## orthorhombic Cu3GeO4 (Pmn2_1)
LDA results
computed band gap: 0.00 eV